Computed values

Calculations on an N atom (in C6H17HfN2O; bonded to 2 C and Hf, and to Zr of the surface) of the adsorbed product of the step O-Hf(NEtMe)3* + H2O → O-Hf(NEtMe)2(OH)* + HNEtMe (earlier: Hf(NEtMe)4 binds at O-H and loses NEtMe as HNEtMe) on hydroxylated monoclinic ZrO2(-111), with 4.5 bridging OH per nm² (coverage 0.75 per nm²) with PBEsol ΔSCF on r2SCAN+rVV10 geometries (remark: not checked against measurements; the product may have lower forms) yield a N 1s BE shift with respect to N attached to 2 C and one Hf in gas-phase tetrakis(ethylmethylamino)hafnium of -0.26 eV. With harmonic transition-state theory on r2SCAN+rVV10//rev-vdW-DF2, we obtain for the reaction AlH(CH3)2Cl* → AlH(CH3)Cl* + CH3* on Al-terminated NiAl(100) (remark: the same calculation in rev-vdW-DF2 missed its lab check on barriers; the path may not begin at the reactant's pose; no saddle, as the path falls straight to the products) a common logarithm of the rate constant of the back reaction in s⁻¹ per site, at 300 °C and unit coverages of 6.9.